According to r2SCAN, NiCm6Si2S14 (space group P3) has an electron mass (in the ab plane) of 20 m_e and an electron mass (along c) of 9.8 m_e.
According to r²SCAN+U, MnGeO4 (space group Cmmm) has a gap slope with pressure of 31.1 meV/GPa, a calculated gap slope with log volume of -7.72 eV, a calculated least direct gap slope with log volume of -7.72 eV, a log moment slope with log volume of 0.45 and a hydrostatic bulk modulus of 248 GPa.
At the r2SCAN level, Cs2BaSnO4 (space group I-4) shows a r2SCAN gap without the coupling of 3.28 eV.
At the r2SCAN level, Ti3Ir2Cu (space group Cmmm) shows a shear modulus of 74.6 GPa, a Young's modulus of 200 GPa, a Poisson ratio of 0.34, a density of 11.2 g/cm³, a hydrostatic bulk modulus of 210 GPa and a universal anisotropy index of 1.4.
According to r2SCAN, Sr4Rh2Zn3 (space group C2/m) has a field gradient Vzz (Rh) of 8.47 ×10²¹ V/m² and a field gradient's asymmetry (Rh) of 0.71.
At the HSE06 level, Cu2ZnSiTeSe3 (space group Cm) shows a calculated band gap of 1.3 eV.
According to r²SCAN+rVV10, Cs3Sc2USe6 (space group C2/m) has a sizes of spin moments (with spin-orbit coupling, U) of 2.44 μB.
According to r2SCAN, Ca3Ag3SiP2 (space group P-62m) has a formation energy of -0.7 eV per atom.
At the r2SCAN level, K3Cr11S18 (space group C2/m) shows a formation energy of -1.2 eV per atom.
According to r²SCAN+U, Mn2ZrGe4O12 (space group P4/nbm) has a mean Bader basin volume (Mn) of 10.6 Å³, a mean Bader basin volume (Zr) of 9.8 Å³, a mean Bader basin volume (Ge) of 7.4 Å³ and a mean Bader basin volume (O) of 13.9 Å³.
At the r2SCAN level, Sr2Cu4Ga3Al (space group P-4m2) shows a reflectance (450 nm) of 61 %, a reflectance (550 nm) of 71 %, a reflectance (633 nm) of 73 % and a reflectance (650 nm) of 72 %.
At the r2SCAN level, Pd2HfGa (space group Pmmn) shows a volume of 16 Å³ per atom.